Calculated properties

According to DD-RSH-CAM, the point defect Ir_Al in alpha-AlF3 (#167) (remark: this charge state isn't settled) has a closest iridium–fluorine distance, charge state +1 of 1.88 Å, an Ir dopant offset from the lattice site at q = +1 of 0.00 Å, a closest iridium–fluorine distance, charge state 0 of 1.95 Å, an Ir dopant offset from the lattice site at q = 0 of 0.00 Å, a closest iridium–fluorine distance, charge state -1 of 2.00 Å and an Ir dopant offset from the lattice site at q = -1 of 0.01 Å.